First-principles data

When ordered Cs0.5KRb0.5NO8Br in C222, no. 21 is calculated with MACE-MPA-0 (machine-learned potential) (remark: doubtful: the cell and its end members may not have kept one structure), the excess enthalpy over a mechanical mixture of I$\bar{4}$m2 CsKNO$_8$Br and I$\bar{4}$m2 KRbNO$_8$Br is 0.260 meV atom⁻¹.